Calculated properties

CaMgCd$_4$ (C2/m, No. 12); DFT-r2SCAN; abs(C$_Q$) for Mg 2.11 MHz; highest nuclear quadrupole resonance frequency of magnesium 0.633 MHz
KScIn$_2$Cl$_6$ (R-3, No. 148); r2SCAN+rVV10; abs(C$_Q$) for Sc 1.49 MHz; highest nuclear quadrupole resonance frequency of scandium 0.320 MHz; electric field gradient (EFG) V$_{zz}$ at indium nuclei -2.56 ×10²¹ V/m²; EFG asymmetry parameter η at the In site 0.00; abs(C$_Q$) for In 47.8 MHz; highest nuclear quadrupole resonance frequency of indium 7.97 MHz
Ir6TaSc (P4/mmm); DFT-r2SCAN; abs(C$_Q$) for Ta 224 MHz; highest nuclear quadrupole resonance frequency of tantalum 48.0 MHz
ZrAs2Se (P4mm); r2SCAN+rVV10; abs(C$_Q$) for As 186 MHz; highest nuclear quadrupole resonance frequency of arsenic 92.8 MHz; electric field gradient (EFG) V$_{zz}$ at selenium nuclei -6.25 ×10²¹ V/m²; EFG asymmetry parameter η at the Se site 0.01
Hf$_2$V$_3$Mn (R-3m, No. 166); DFT-r2SCAN; abs(C$_Q$) for V 1.11 MHz; highest nuclear quadrupole resonance frequency of vanadium 0.235 MHz; electric field gradient (EFG) V$_{zz}$ at manganese nuclei -1.15 ×10²¹ V/m²; EFG asymmetry parameter η at the Mn site 0.00; abs(C$_Q$) for Mn 9.16 MHz; highest nuclear quadrupole resonance frequency of manganese 2.75 MHz
TiPt2Zn2Ga (Pmc21); DFT-r2SCAN; abs(C$_Q$) for Ga 30.0 MHz; highest nuclear quadrupole resonance frequency of gallium 15.0 MHz
CaCoPN (P4/nmm, No. 129); DFT-r2SCAN; abs(C$_Q$) for Co 25.3 MHz; highest nuclear quadrupole resonance frequency of cobalt 5.42 MHz; electric field gradient (EFG) V$_{zz}$ at phosphorus nuclei -0.93 ×10²¹ V/m²; EFG asymmetry parameter η at the P site 0.00; electric field gradient (EFG) V$_{zz}$ at nitrogen nuclei 1.59 ×10²¹ V/m²; EFG asymmetry parameter η at the N site 0.00
Cr$_2$CoB$_2$ (Immm, No. 71); DFT-r2SCAN; abs(C$_Q$) for Co 15.4 MHz; highest nuclear quadrupole resonance frequency of cobalt 3.08 MHz; electric field gradient (EFG) V$_{zz}$ at boron nuclei -0.21 ×10²¹ V/m²; EFG asymmetry parameter η at the B site 0.95; abs(C$_Q$) for B 0.207 MHz; highest nuclear quadrupole resonance frequency of boron 0.118 MHz
EuZnGe (P6$_3$/mmc, No. 194); DFT-r2SCAN; abs(C$_Q$) for Zn 24.7 MHz; highest nuclear quadrupole resonance frequency of zinc 7.40 MHz; electric field gradient (EFG) V$_{zz}$ at germanium nuclei -3.06 ×10²¹ V/m²; EFG asymmetry parameter η at the Ge site 0.00; abs(C$_Q$) for Ge 14.5 MHz; highest nuclear quadrupole resonance frequency of germanium 2.41 MHz
MgTi2Ir2 (P4/mbm); DFT-r2SCAN; abs(C$_Q$) for Ti 26.1 MHz; highest nuclear quadrupole resonance frequency of titanium 5.51 MHz
La$_2$Pt$_4$Zn$_3$Ga (P-4m2, No. 115); DFT-r2SCAN; abs(C$_Q$) for Ga 9.18 MHz; highest nuclear quadrupole resonance frequency of gallium 4.59 MHz
CoNi2Ir3 (C2/m); DFT-r2SCAN; abs(C$_Q$) for Ni 2.99 MHz; highest nuclear quadrupole resonance frequency of nickel 1.69 MHz
NiPdCu (I4mm, No. 107); DFT-r2SCAN; abs(C$_Q$) for Pd 30.4 MHz; highest nuclear quadrupole resonance frequency of palladium 9.10 MHz; electric field gradient (EFG) V$_{zz}$ at copper nuclei 0.27 ×10²¹ V/m²; EFG asymmetry parameter η at the Cu site 0.08; abs(C$_Q$) for Cu 1.45 MHz; highest nuclear quadrupole resonance frequency of copper 0.727 MHz
C$_{18}$H$_{15}$ClN$_2$O$_2$S (P-1, No. 2); r2SCAN+rVV10; abs(C$_Q$) for Cl 69.2 MHz; highest nuclear quadrupole resonance frequency of chlorine 34.7 MHz
NaMo6Se8 (R-3); DFT-r2SCAN; abs(C$_Q$) for Mo 1.22 MHz; highest nuclear quadrupole resonance frequency of molybdenum 0.325 MHz
Sr$_2$Ag$_3$In$_4$Al (P-4m2, No. 115); DFT-r2SCAN; abs(C$_Q$) for Al 3.52 MHz; highest nuclear quadrupole resonance frequency of aluminum 1.06 MHz
Ni$_6$Pt$_{12}$Cu (R-3, No. 148); DFT-r2SCAN; abs(C$_Q$) for Cu 4.53 MHz; highest nuclear quadrupole resonance frequency of copper 2.26 MHz
orthorhombic La(CO$_3$)(OH) (P2$_1$2$_1$2$_1$, No. 19); DFT-r2SCAN; abs(C$_Q$) for H 0.275 MHz; highest nuclear quadrupole resonance frequency of hydrogen 0.208 MHz; electric field gradient (EFG) V$_{zz}$ at carbon nuclei 3.01 ×10²¹ V/m²; EFG asymmetry parameter η at the C site 0.08
K2TcF6 (P-3m1); DFT-r2SCAN; abs(C$_Q$) for Tc 7.11 MHz; highest nuclear quadrupole resonance frequency of technetium 1.18 MHz; electric field gradient (EFG) V$_{zz}$ at fluorine nuclei 10.3 ×10²¹ V/m²; EFG asymmetry parameter η at the F site 0.10
Yb$_3$Cu$_2$O$_4$Br$_2$ (I4/mmm, No. 139); r2SCAN+rVV10; abs(C$_Q$) for O 3.52 MHz; highest nuclear quadrupole resonance frequency of oxygen 1.04 MHz; electric field gradient (EFG) V$_{zz}$ at bromine nuclei -4.44 ×10²¹ V/m²; EFG asymmetry parameter η at the Br site 0.00; abs(C$_Q$) for Br 33.1 MHz; highest nuclear quadrupole resonance frequency of bromine 16.6 MHz
SrHgI$_2$ (R-3m, No. 166); r2SCAN+rVV10; abs(C$_Q$) for I 10.7 MHz; highest nuclear quadrupole resonance frequency of iodine 3.22 MHz
Ba$_3$Zr$_2$VO$_9$ (C2/m, No. 12); r2SCAN+U; abs(C$_Q$) for V 4.92 MHz; highest nuclear quadrupole resonance frequency of vanadium 1.05 MHz
alpha-NaFeO2-type SrHfN$_2$; DFT-r2SCAN; abs(C$_Q$) for Hf 791 MHz; highest nuclear quadrupole resonance frequency of hafnium 170 MHz; electric field gradient (EFG) V$_{zz}$ at nitrogen nuclei 0.028 ×10²¹ V/m²; EFG asymmetry parameter η at the N site 0.00; abs(C$_Q$) for N 0.014 MHz; highest nuclear quadrupole resonance frequency of nitrogen 0.010 MHz
La$_3$Pd$_2$Ga$_3$ (P-62m, No. 189); DFT-r2SCAN; abs(C$_Q$) for Pd 215 MHz; highest nuclear quadrupole resonance frequency of palladium 64.4 MHz; electric field gradient (EFG) V$_{zz}$ at gallium nuclei -4.93 ×10²¹ V/m²; EFG asymmetry parameter η at the Ga site 0.13; abs(C$_Q$) for Ga 20.4 MHz; highest nuclear quadrupole resonance frequency of gallium 10.2 MHz